Computed values

TlAlSeTe in R3m, #160 | TPSS (remark: doubtful: it includes the strain energy of another functional's geometry) | formation energy: -0.3 eV per atom
GaAlNAs in P3m1 | PBEsol | formation energy: -0.3 eV per atom
TaNb₃C₂N₂ in Pmm2, #25, (1+1) SL | PBE | formation energy: -0.9 eV per atom
RuRhCoNi in Pm, #6, (1+1) SL | SCAN (remark: doubtful: it includes the strain energy of another functional's geometry) | formation energy: 0.1 eV per atom
BaLaAl₂Si₂ in P6/mmm, #191, (2+2) SL | PBEsol | formation energy: -0.4 eV per atom
Ga₂PSb in R3m, #160 | PET-OMat-S (machine-learned potential) | formation energy: -0.2 eV per atom
HfTiZr₂N₄ in P6̄m2, #187, (1+1) SL | PBE | formation energy: -1.7 eV per atom
MgZnTe₂ in P3m1, #156 | PBEsol | formation energy: -0.6 eV per atom
HfZrS₂Se₂ in Pm, #6 | PBE+D3(BJ) | formation energy: -1.5 eV per atom
TaNbSeSTe₂ in P3m1, #156, (1+1) SL | r2SCAN+D3(BJ) | formation energy: -0.8 eV per atom
ZrCrN₂ in P4/mmm, #123 | PET-OMat-S (machine-learned potential) | formation energy: -1.1 eV per atom
CdSiSeTe₂, two-dimensional (2D) nanosheet | rev-vdW-DF2 | formation energy: 0.0 eV per atom